DFT results

the reaction Rh(acac)(CO)2* → Rh(CH3C(O)CHC(CH2)O)(CO)2* + H* on Rh(111) precovered with 5.1 H per nm², 1.57 nm² cell, acac: acetylacetonate by harmonic transition-state theory on RPBE//rev-vdW-DF2 (remark: may be too fast, as any rise to the separated fragments isn't counted) → log10 kf(200 °C) in s⁻¹ 7.2, log10 kf(300 °C) in s⁻¹ 8.0, log10 kf(400 °C) in s⁻¹ 8.7, base-10 logarithm of the reaction probability per incident gas molecule at 300 °C, if not blocked by the layer -5.2
Mo(C6H6)(NH2)* → Mo(NH2)* + C6H6* on the Mo/N-terminated β-Mo2N(001) surface by rev-vdW-DF2 (remark: this method missed its lab check; DFT didn't follow the whole path) → barrier height from the adsorbed reactant to the transition state 0.93 eV